First-principles data

According to r²SCAN, α-ZrSi (partner: Al(001)) has a work of adhesion to Al(001) by r2SCAN of 1.90 J/m².